Simulation summary

compound, space group, theory, remark, result
Hf2TaMoS4Se4, "C2/m, no. 12", HSE06+D3(BJ), not the ground state, density of states within about 0.4 eV of the Fermi level 0.096 states/eV per atom; spin polarisation near the Fermi level 11.43 %; largest spin moment on one atom 2.023 μB
Zn9AlGa2, P-1, HSE06 hybrid DFT, -, density of states within about 0.4 eV of the Fermi level 0.251 states/eV per atom; energy of mixing from Zn3Al and Zn3Ga in the C2/m structure -0.056 meV/atom